Compound & Symmetry & Functional & E$_{form}$ [eV/atom] \\
\hline
InSbS$_{3}$ & Pnma & r²SCAN & -0.56 \\